formula & system & functional & remark & energy change on moving the solute from a substitutional site in bulk CuAl2 to the segregation site [eV] \\
\hline
Ru substituted for Cu at the (211) twin boundary of θ-phase CuAl2 & replacing Cu at the most compressed boundary site, coverage of one solute atom per 0.74 nm² & r2SCAN & not checked against measurements & 0.18 \\